First-principles data

[DFT-PBEsol] polar orthorhombic (Pca21) ZrO2 with Mg on 3.12% of the cation sites and compensating vacancies on 1.56% of the O sites, (001) epitaxial film, biaxial strain of +3%, alloy modelled by one Zr31MgO63 SQS, spatially uniform switching via a tetragonal structure (remark: not checked against measurements; the tetragonal structure is no minimum here, so the path may pass by others): total energy change on polarization reversal with the dopant configuration frozen = 6.9 meV per formula unit, spontaneous polarization P_s (half the switched charge along c) = 37.8 μC/cm2
[DFT (LDA)] polar o-HfO2 (Pca2_1) with a cation sublattice that is 6.25% Mo and 3.12% vacant, the vacancies compensating the Mo, zero stress, single Hf29Mo2O64 SQS cell, homogeneous polarization switching with polar and spacer layers interchanged (remark: not checked against measurements): total energy change on polarization reversal with the dopant configuration frozen = 6.6 meV per formula unit, spontaneous polarization P_s (half the switched charge along c) = 59.6 μC/cm2